Compound	Space group	System	Theory	Remark	Result
HgZn4SeTe4	Cm, no. 8	at 6 gigapascals	DFT (PBEsol)	-	mh* (harmonic average over directions) 0.356 m₀
NbCr6Mo intermetallic	P4/mmm, no. 123	under +2.25% shear between [100] and [001]	DFT (r2SCAN)	-	N(E) within ~0.2 eV of EF 0.504 states/eV per atom; strain-induced change in total energy 1.840 meV/atom; shear stress τ 2.018 GPa
GeH3Br	Cmc2_1, no. 36	-	HSEsol	doubtful	mh* (harmonic average over directions) 1.363 m₀
MoAu4 intermetallic	C2/m, no. 12	(010)-plane biaxial strain: -1%	DFT (PBEsol)	-	computed band gap 0.0 eV
lead scandium bismuth oxide Pb2ScBiO6	Fm-3m, no. 225	-	DFT (PBEsol)	-	average electron effective mass 0.41 m₀
2H-SrNiO3	-	+1.5% uniaxial strain parallel to [1-100]	hybrid DFT (HSE06)	-	computed band gap 3.1 eV
Pd4Cu2InGa intermetallic	I4/mmm, no. 139	-	LAK	-	formation energy per atom -0.4 eV/atom
silver calcium bromide Ag2CaBr4	C2/m, no. 12	-	hybrid DFT (HSE06)	-	computed minimum direct band gap 3.318 eV